DFT results

[r2SCAN] tetragonal HgNa₂SiS₄ (I4̄, tetragonal): total magnetic moment per atom = 0.0 μ_B/atom
[PBEsol] trigonal PbLi₆Si₂ (P3̄m1, trigonal): total magnetic moment per atom = 0.0 μ_B/atom
[HSE06] HfO2 (Pca21): total magnetic moment per atom = 0.0 μ_B/atom
[PBE] WC-type rhenium monocarbide: total magnetic moment per atom = 0.0 μ_B/atom